First-principles data

monoclinic Sr2LaRuO6 (space group C2/m, no. 12) by r²SCAN shifted to the HSE06 gap -> long-wavelength refractive index 2.19, electronic part of the relative permittivity (ε_el) 4.82, 589 nm refractive index 2.31, birefringence in the long-wavelength limit 0.033, birefringence (λ = 589 nm) 0.047, direct absorption edge (α = 1 μm⁻¹) 3.00 eV
rhombohedral TlAg2RhBr6 (space group R-3, no. 148) by r²SCAN+rVV10 shifted to the HSE06 gap -> long-wavelength refractive index 2.25, electronic part of the relative permittivity (ε_el) 5.07, 589 nm refractive index 2.43, birefringence in the long-wavelength limit 0.007, birefringence (λ = 589 nm) 0.024, direct absorption edge (α = 1 μm⁻¹) 2.56 eV
triclinic C6H14S2Te (space group P-1, no. 2) by r²SCAN+rVV10 shifted to the HSE06 gap -> long-wavelength refractive index 1.91, electronic part of the relative permittivity (ε_el) 3.66, 589 nm refractive index 1.99, birefringence in the long-wavelength limit 0.306, birefringence (λ = 589 nm) 0.389, V-number 16
orthorhombic SrSnS2 (space group Pmc2_1, no. 26) by r²SCAN+rVV10 shifted to the HSE06 gap -> long-wavelength refractive index 3.01, electronic part of the relative permittivity (ε_el) 9.09, 589 nm refractive index 3.41, birefringence in the long-wavelength limit 0.523, birefringence (λ = 589 nm) 0.867, direct absorption edge (α = 1 μm⁻¹) 0.99 eV